Relaxed structures from a DFT study of the etch step CH3F(g) → CH3 (on 1 O) + F (on 3 Y) (CH3F breaking its C-F bond) on bare bixbyite Y2O3(111)

They can include metastable forms, forms that only their symmetry keeps from distorting, and reference structures, such as a clean host or a free molecule. Many lattices were held, and may come from another functional. Learned potentials proposed many of the starting structures, and made any amorphous part.

A slab (1 C, 1 F, 3 H, 72 O and 48 Y atoms), relaxed in r2SCAN+rVV10 with the first 40 atoms held:
125
Lattice="14.9658 0 0 -7.4829 12.9608 0 0 0 25" pbc="T T F"
O -0.028 6.558 6
O -1.793 9.699 6
O 1.81 9.658 6.001
O 3.585 6.307 6.317
O -3.818 6.697 6.316
O 0.222 12.912 6.317
O 9.199 3.11 6.449
O 7.665 6.412 6.45
O 10.955 0.029 6.457
O 5.573 3.434 6.451
O 2.027 3.454 6.459
O 9.457 9.473 6.458
Y -0.003 8.639 6.75
Y 7.278 2.026 6.811
Y 9.565 5.29 6.811
Y 5.596 5.64 6.811
Y -1.866 5.791 6.893
Y 3.394 8.45 6.894
Y -1.538 11.675 6.894
Y 11.103 2.109 7.04
Y 3.754 2.286 7.041
Y 1.62 5.534 7.039
Y 7.582 8.562 7.041
Y -3.504 8.785 7.039
Y 1.873 11.597 7.039
Y 0.318 2.337 7.259
Y -5.621 11.512 7.259
Y 5.294 12.068 7.259
O 1.976 0.774 7.368
O 13.301 1.325 7.368
O 7.161 10.857 7.368
O 5.379 0.816 7.641
O 11.563 4.25 7.64
O 5.496 7.889 7.642
O -0.355 4.382 7.806
O 3.86 10.463 7.806
O -3.515 11.071 7.805
O -1.696 7.598 8.076
O 1.743 7.694 8.076
O -0.058 10.624 8.076
O 7.553 2.284 8.981
O 5.676 5.271 8.982
O 9.205 5.4 8.981
O 10.995 1.897 9.217
O 3.622 2.488 9.218
O 7.823 8.57 9.214
O 0.286 2.111 9.445
O 2.004 5.134 9.368
O -4.051 8.654 9.362
O -5.803 11.651 9.442
O 2.032 12.136 9.358
O 5.51 12.155 9.44
Y 2.133 0.878 9.84
Y 5.577 1.341 9.814
Y 13.13 1.406 9.85
Y 11.011 4.159 9.811
Y 5.853 7.451 9.809
Y 7.173 10.668 9.83
Y -0.005 4.322 10.024
Y 7.479 4.317 10.022
Y -3.744 10.8 10.019
Y 3.736 10.792 10.012
Y 9.108 1.179 10.229
Y 3.943 4.48 10.234
Y 1.825 7.244 10.212
Y 9.383 7.296 10.23
Y -2.141 7.761 10.203
Y 0.305 10.929 10.209
O -0.293 6.533 10.608
O 1.974 9.451 10.617
O -1.691 9.946 10.595
O -2.016 3.507 10.69
O 5.453 9.455 10.672
O -3.442 12.947 10.685
O 7.138 0.069 10.828
O 11.335 6.15 10.825
O 3.964 6.747 10.83
O 5.749 3.239 11.066
O 9.281 3.365 11.065
O 7.406 6.353 11.065
O 13.2 0.934 11.981
O 1.683 1.037 11.969
O 7.534 10.977 11.962
O 0.345 4.256 12.241
O -3.978 10.53 12.235
O 3.659 11.137 12.197
O 9.461 0.745 12.398
O 3.39 4.396 12.41
O 9.582 7.82 12.405
O 0.299 10.747 12.643
O 1.657 7.341 12.698
O -1.985 7.863 12.677
Y -0.319 6.306 12.789
Y 2.194 9.586 12.824
Y -1.868 10.086 12.778
Y 7.38 0.07 13.007
Y -1.637 3.096 13.01
Y 11.207 6.349 13
Y 3.849 6.543 13.002
Y 5.615 9.998 12.97
Y -3.987 12.814 13.005
Y 9.018 9.923 13.146
Y 11.538 0.164 13.168
Y 1.855 2.848 13.151
Y 9.362 2.993 13.234
Y 5.391 3.353 13.235
Y 7.683 6.609 13.233
Y 7.473 12.959 13.293
O 7.291 2.227 13.6
O -2.032 5.183 13.594
O 9.386 5.201 13.6
O 5.755 5.535 13.603
O 4.015 8.624 13.617
O -1.983 12.123 13.595
O 3.807 1.942 13.731
O 7.256 8.687 13.73
O 11.368 2.316 13.751
O -5.702 11.897 14.05
O 0.016 2.075 14.054
O 5.664 11.922 14.072
F 2.561 11.194 14.905
H 4.37 11.301 15.842
H 3.525 9.722 15.936
C 3.411 10.803 16.004
H 2.902 11.122 16.911

A slab (1 C, 1 F, 3 H, 72 O and 48 Y atoms), relaxed in r2SCAN+rVV10 with the first 40 atoms held:
125
Lattice="14.9658 0 0 -7.4829 12.9608 0 0 0 25" pbc="T T F"
O -0.028 6.558 6
O -1.793 9.699 6
O 1.81 9.658 6.001
O 3.585 6.307 6.317
O -3.818 6.697 6.316
O 0.222 12.912 6.317
O 9.199 3.11 6.449
O 7.665 6.412 6.45
O 10.955 0.029 6.457
O 5.573 3.434 6.451
O 2.027 3.454 6.459
O 9.457 9.473 6.458
Y -0.003 8.639 6.75
Y 7.278 2.026 6.811
Y 9.565 5.29 6.811
Y 5.596 5.64 6.811
Y -1.866 5.791 6.893
Y 3.394 8.45 6.894
Y -1.538 11.675 6.894
Y 11.103 2.109 7.04
Y 3.754 2.286 7.041
Y 1.62 5.534 7.039
Y 7.582 8.562 7.041
Y -3.504 8.785 7.039
Y 1.873 11.597 7.039
Y 0.318 2.337 7.259
Y -5.621 11.512 7.259
Y 5.294 12.068 7.259
O 1.976 0.774 7.368
O 13.301 1.325 7.368
O 7.161 10.857 7.368
O 5.379 0.816 7.641
O 11.563 4.25 7.64
O 5.496 7.889 7.642
O -0.355 4.382 7.806
O 3.86 10.463 7.806
O -3.515 11.071 7.805
O -1.696 7.598 8.076
O 1.743 7.694 8.076
O -0.058 10.624 8.076
O 7.531 2.3 8.97
O 5.664 5.274 8.979
O 9.205 5.412 8.972
O 11.006 1.902 9.21
O 3.628 2.486 9.22
O 7.82 8.57 9.211
O 2.039 12.132 9.348
O 1.997 5.138 9.382
O -4.06 8.653 9.357
O -5.809 11.656 9.441
O 5.519 12.149 9.437
O 0.274 2.1 9.458
Y 2.143 0.886 9.824
Y 5.598 1.323 9.841
Y 11.013 4.163 9.809
Y 5.848 7.438 9.8
Y 7.176 10.667 9.806
Y 13.111 1.386 9.891
Y -0.007 4.32 10.034
Y 7.475 4.325 10.012
Y -3.746 10.799 10.015
Y 3.732 10.804 10.01
Y 9.093 1.191 10.178
Y 3.94 4.478 10.239
Y 1.828 7.267 10.229
Y 9.382 7.297 10.227
Y -2.143 7.76 10.199
Y 0.297 10.927 10.214
O -0.29 6.537 10.616
O -1.716 9.941 10.568
O 12.942 3.484 10.723
O 5.464 9.443 10.664
O 2.012 9.472 10.653
O -3.448 12.948 10.69
O 11.334 6.152 10.824
O 3.962 6.746 10.837
O 7.174 0.058 10.86
O 9.272 3.406 11.034
O 5.754 3.24 11.067
O 7.401 6.362 11.063
O 13.133 0.86 12.047
O 1.688 1.059 11.962
O 7.505 10.996 11.958
O -3.983 10.551 12.237
O 3.756 11.142 12.209
O 9.519 0.852 12.271
O 0.341 4.258 12.253
O 3.391 4.393 12.413
O 9.578 7.839 12.399
O 0.252 10.662 12.539
O 1.652 7.368 12.728
O -1.996 7.86 12.676
Y -0.319 6.315 12.797
Y -1.871 10.086 12.761
Y 2.203 9.672 12.882
Y 5.615 9.928 12.885
Y -1.669 3.083 13.03
Y 11.209 6.36 12.999
Y 3.832 6.539 13.009
Y -3.933 12.824 13.007
Y 9.02 9.942 13.132
Y 0.086 12.923 13.116
Y 0.042 0.056 13.177
Y 1.868 2.872 13.161
Y 9.346 3.022 13.203
Y 5.428 3.325 13.237
Y 7.678 6.612 13.229
Y 11.334 0.165 13.256
O 7.329 2.186 13.597
O -2.042 5.177 13.591
O 9.375 5.223 13.594
O 5.76 5.525 13.596
O 4.036 8.626 13.581
O -1.922 12.134 13.574
O 3.812 1.949 13.734
O 7.258 8.707 13.725
O 11.334 2.318 13.791
O 0.017 2.064 14.038
O -5.716 11.928 14.021
O 5.7 11.888 14.241
F 2.019 11.959 14.268
C 5.824 11.518 15.612
H 5.772 10.425 15.736
H 6.785 11.85 16.027
H 5.022 11.96 16.216

A slab (1 C, 1 F, 3 H, 72 O and 48 Y atoms), relaxed in r2SCAN+rVV10 with the first 40 atoms held:
125
Lattice="14.9658 0 0 -7.4829 12.9608 0 0 0 25" pbc="T T F"
O -0.028 6.558 6
O -1.793 9.699 6
O 1.81 9.658 6.001
O 3.585 6.307 6.317
O -3.818 6.697 6.316
O 0.222 12.912 6.317
O 9.199 3.11 6.449
O 7.665 6.412 6.45
O 10.955 0.029 6.457
O 5.573 3.434 6.451
O 2.027 3.454 6.459
O 9.457 9.473 6.458
Y -0.003 8.639 6.75
Y 7.278 2.026 6.811
Y 9.565 5.29 6.811
Y 5.596 5.64 6.811
Y -1.866 5.791 6.893
Y 3.394 8.45 6.894
Y -1.538 11.675 6.894
Y 11.103 2.109 7.04
Y 3.754 2.286 7.041
Y 1.62 5.534 7.039
Y 7.582 8.562 7.041
Y -3.504 8.785 7.039
Y 1.873 11.597 7.039
Y 0.318 2.337 7.259
Y -5.621 11.512 7.259
Y 5.294 12.068 7.259
O 1.976 0.774 7.368
O 13.301 1.325 7.368
O 7.161 10.857 7.368
O 5.379 0.816 7.641
O 11.563 4.25 7.64
O 5.496 7.889 7.642
O -0.355 4.382 7.806
O 3.86 10.463 7.806
O -3.515 11.071 7.805
O -1.696 7.598 8.076
O 1.743 7.694 8.076
O -0.058 10.624 8.076
O 7.553 2.284 8.981
O 5.677 5.271 8.981
O 9.205 5.401 8.981
O 10.995 1.897 9.217
O 3.623 2.488 9.218
O 7.822 8.57 9.214
O 0.287 2.111 9.446
O 2.004 5.133 9.367
O -4.052 8.653 9.361
O -5.804 11.651 9.442
O 2.032 12.136 9.359
O 5.509 12.156 9.44
Y 2.133 0.878 9.84
Y 5.577 1.34 9.814
Y 13.131 1.406 9.848
Y 11.011 4.158 9.812
Y 5.853 7.452 9.809
Y 7.173 10.669 9.83
Y -0.004 4.322 10.024
Y 7.479 4.317 10.022
Y -3.744 10.8 10.019
Y 3.736 10.792 10.013
Y 9.108 1.179 10.23
Y 3.943 4.48 10.232
Y 1.825 7.244 10.211
Y 9.383 7.296 10.23
Y -2.141 7.761 10.203
Y 0.306 10.928 10.209
O -0.292 6.533 10.607
O 1.975 9.45 10.615
O -1.692 9.946 10.595
O -2.016 3.507 10.69
O 5.453 9.456 10.672
O -3.442 12.946 10.684
O 7.139 0.069 10.829
O 11.335 6.15 10.825
O 3.964 6.746 10.828
O 5.75 3.239 11.066
O 9.281 3.365 11.065
O 7.405 6.354 11.065
O 13.202 0.934 11.98
O 1.683 1.036 11.969
O 7.534 10.977 11.963
O 0.346 4.256 12.241
O -3.978 10.53 12.235
O 3.656 11.137 12.202
O 9.462 0.745 12.4
O 3.392 4.394 12.408
O 9.582 7.82 12.405
O 0.299 10.746 12.64
O 1.657 7.338 12.699
O -1.985 7.863 12.676
Y -0.319 6.306 12.789
Y 2.193 9.581 12.824
Y -1.868 10.086 12.778
Y 7.382 0.068 13.008
Y -1.635 3.098 13.01
Y 11.207 6.349 13.001
Y 3.85 6.54 13.001
Y 5.615 9.997 12.97
Y -3.986 12.813 13.005
Y 1.856 2.847 13.149
Y 9.018 9.923 13.147
Y 11.543 0.167 13.165
Y 9.362 2.994 13.234
Y 5.392 3.352 13.235
Y 7.682 6.609 13.233
Y 7.474 12.959 13.295
O 7.292 2.226 13.601
O -2.031 5.184 13.595
O 9.385 5.202 13.601
O 5.755 5.534 13.606
O 4.018 8.619 13.609
O -1.983 12.122 13.595
O 3.808 1.942 13.731
O 11.369 2.319 13.746
O 7.256 8.687 13.731
O -5.701 11.897 14.049
O 0.018 2.077 14.051
O 5.662 11.922 14.073
F 2.505 11.088 14.932
H 4.355 11.167 15.787
H 3.451 9.629 16
C 3.387 10.715 16.012
H 2.93 11.105 16.92

A slab (1 C, 1 F, 3 H, 72 O and 48 Y atoms), relaxed in r2SCAN+rVV10 with the first 40 atoms held:
125
Lattice="14.9658 0 0 -7.4829 12.9608 0 0 0 25" pbc="T T F"
O -0.028 6.558 6
O -1.793 9.699 6
O 1.81 9.658 6.001
O 3.585 6.307 6.317
O -3.818 6.697 6.316
O 0.222 12.912 6.317
O 9.199 3.11 6.449
O 7.665 6.412 6.45
O 10.955 0.029 6.457
O 5.573 3.434 6.451
O 2.027 3.454 6.459
O 9.457 9.473 6.458
Y -0.003 8.639 6.75
Y 7.278 2.026 6.811
Y 9.565 5.29 6.811
Y 5.596 5.64 6.811
Y -1.866 5.791 6.893
Y 3.394 8.45 6.894
Y -1.538 11.675 6.894
Y 11.103 2.109 7.04
Y 3.754 2.286 7.041
Y 1.62 5.534 7.039
Y 7.582 8.562 7.041
Y -3.504 8.785 7.039
Y 1.873 11.597 7.039
Y 0.318 2.337 7.259
Y -5.621 11.512 7.259
Y 5.294 12.068 7.259
O 1.976 0.774 7.368
O 13.301 1.325 7.368
O 7.161 10.857 7.368
O 5.379 0.816 7.641
O 11.563 4.25 7.64
O 5.496 7.889 7.642
O -0.355 4.382 7.806
O 3.86 10.463 7.806
O -3.515 11.071 7.805
O -1.696 7.598 8.076
O 1.743 7.694 8.076
O -0.058 10.624 8.076
O 7.542 2.292 8.974
O 5.673 5.273 8.981
O 9.206 5.412 8.976
O 11 1.903 9.21
O 3.627 2.483 9.22
O 7.818 8.575 9.217
O 0.285 2.107 9.446
O 2.006 5.123 9.366
O -4.049 8.657 9.362
O -5.804 11.65 9.444
O 2.035 12.132 9.352
O 5.505 12.157 9.445
Y 2.134 0.877 9.842
Y 5.583 1.332 9.82
Y 11.014 4.169 9.807
Y 5.848 7.457 9.812
Y 7.17 10.669 9.839
Y 13.127 1.408 9.853
Y -0.006 4.314 10.025
Y 7.478 4.325 10.014
Y -3.744 10.801 10.022
Y 3.737 10.799 10.021
Y 9.109 1.187 10.2
Y 3.948 4.471 10.234
Y 1.826 7.224 10.204
Y 9.382 7.302 10.229
Y -2.138 7.765 10.202
Y 0.309 10.931 10.205
O -0.296 6.524 10.603
O 1.976 9.436 10.602
O -1.686 9.95 10.598
O -2.019 3.51 10.694
O 5.443 9.462 10.684
O -3.441 12.944 10.685
O 7.15 0.061 10.837
O 11.337 6.158 10.825
O 3.965 6.736 10.829
O 9.281 3.386 11.044
O 5.761 3.232 11.07
O 7.403 6.359 11.063
O 13.193 0.948 11.985
O 1.69 1.039 11.972
O 7.529 10.978 11.969
O 0.342 4.247 12.243
O -3.97 10.533 12.243
O 3.615 11.126 12.237
O 9.491 0.791 12.324
O 3.4 4.379 12.408
O 9.581 7.827 12.402
O 1.66 7.303 12.679
O -1.978 7.867 12.678
O 0.323 10.728 12.662
Y -0.325 6.295 12.784
Y 2.186 9.523 12.788
Y -1.859 10.094 12.78
Y 7.448 0.055 13.027
Y -1.639 3.092 13.018
Y 11.208 6.36 12.999
Y 3.86 6.52 13.003
Y 5.602 10 13.007
Y -3.974 12.816 13.007
Y 9.016 9.928 13.149
Y 11.526 0.169 13.169
Y 1.859 2.844 13.156
Y 9.37 3.003 13.204
Y 5.407 3.335 13.237
Y 7.684 6.612 13.232
Y 7.469 12.959 13.296
O 7.323 2.214 13.625
O -2.04 5.181 13.594
O 9.39 5.208 13.596
O 5.767 5.516 13.603
O 4.009 8.6 13.595
O -1.951 12.14 13.58
O 3.813 1.941 13.744
O 7.257 8.688 13.736
O 11.358 2.314 13.796
O -5.695 11.903 14.047
O 0.016 2.078 14.057
O 5.657 11.935 14.058
F 2.011 12.625 14.971
H 10.343 1.258 15.915
C 9.696 0.416 16.175
H 8.714 0.745 16.512
H 2.688 12.706 16.888

A slab (1 C, 1 F, 3 H, 72 O and 48 Y atoms), relaxed in r2SCAN+rVV10 with the first 40 atoms held:
125
Lattice="14.9658 0 0 -7.4829 12.9608 0 0 0 25" pbc="T T F"
O -0.028 6.558 6
O -1.793 9.699 6
O 1.81 9.658 6.001
O 3.585 6.307 6.317
O -3.818 6.697 6.316
O 0.222 12.912 6.317
O 9.199 3.11 6.449
O 7.665 6.412 6.45
O 10.955 0.029 6.457
O 5.573 3.434 6.451
O 2.027 3.454 6.459
O 9.457 9.473 6.458
Y -0.003 8.639 6.75
Y 7.278 2.026 6.811
Y 9.565 5.29 6.811
Y 5.596 5.64 6.811
Y -1.866 5.791 6.893
Y 3.394 8.45 6.894
Y -1.538 11.675 6.894
Y 11.103 2.109 7.04
Y 3.754 2.286 7.041
Y 1.62 5.534 7.039
Y 7.582 8.562 7.041
Y -3.504 8.785 7.039
Y 1.873 11.597 7.039
Y 0.318 2.337 7.259
Y -5.621 11.512 7.259
Y 5.294 12.068 7.259
O 1.976 0.774 7.368
O 13.301 1.325 7.368
O 7.161 10.857 7.368
O 5.379 0.816 7.641
O 11.563 4.25 7.64
O 5.496 7.889 7.642
O -0.355 4.382 7.806
O 3.86 10.463 7.806
O -3.515 11.071 7.805
O -1.696 7.598 8.076
O 1.743 7.694 8.076
O -0.058 10.624 8.076
O 7.552 2.283 8.981
O 5.68 5.272 8.982
O 9.206 5.405 8.983
O 10.996 1.896 9.215
O 3.625 2.486 9.217
O 7.822 8.572 9.219
O 0.29 2.11 9.443
O 2.007 5.127 9.361
O -4.053 8.654 9.366
O -5.803 11.65 9.441
O 2.032 12.135 9.358
O 5.502 12.159 9.441
Y 2.135 0.876 9.84
Y 5.578 1.342 9.812
Y 13.133 1.412 9.839
Y 11.01 4.162 9.813
Y 5.858 7.453 9.817
Y 7.17 10.67 9.832
Y -0.004 4.319 10.021
Y 7.482 4.324 10.032
Y -3.743 10.8 10.019
Y 3.736 10.799 10.017
Y 9.108 1.181 10.227
Y 3.949 4.477 10.228
Y 1.825 7.227 10.2
Y 9.377 7.295 10.247
Y -2.143 7.761 10.204
Y 0.305 10.93 10.203
O -0.295 6.527 10.599
O 1.971 9.442 10.601
O -1.686 9.949 10.6
O -2.014 3.512 10.684
O 5.441 9.464 10.677
O -3.438 12.946 10.683
O 7.139 0.063 10.824
O 11.335 6.153 10.828
O 3.964 6.744 10.821
O 5.752 3.238 11.067
O 9.283 3.355 11.056
O 7.404 6.353 11.079
O 13.218 0.945 11.967
O 1.692 1.039 11.968
O 7.531 10.991 11.956
O 0.351 4.255 12.235
O -3.975 10.531 12.233
O 3.616 11.136 12.233
O 9.463 0.742 12.401
O 3.396 4.391 12.402
O 9.585 7.823 12.424
O 1.66 7.316 12.674
O -1.975 7.865 12.672
O 0.315 10.741 12.676
Y -0.32 6.302 12.782
Y 2.18 9.533 12.784
Y -1.869 10.086 12.782
Y 7.375 0.078 12.999
Y -1.625 3.105 13.006
Y 11.21 6.348 13.005
Y 3.856 6.534 12.992
Y 5.597 10.009 12.984
Y -3.984 12.815 13.005
Y 11.565 0.188 13.148
Y 1.862 2.849 13.148
Y 9.012 9.929 13.135
Y 9.367 2.992 13.228
Y 5.394 3.355 13.237
Y 14.962 0.001 13.292
Y 7.698 6.61 13.286
O 7.291 2.226 13.597
O -2.023 5.185 13.597
O 9.408 5.184 13.557
O 5.747 5.538 13.619
O 4.004 8.612 13.609
O -1.981 12.124 13.593
O 3.813 1.943 13.734
O 11.379 2.326 13.734
O 7.241 8.712 13.71
O 0.024 2.082 14.048
O -5.697 11.897 14.048
O 5.664 11.939 14.05
F 7.763 6.693 15.786
H 5.771 7.002 16.01
H 6.813 8.448 16.154
C 6.702 7.398 16.415
H 6.794 7.212 17.485
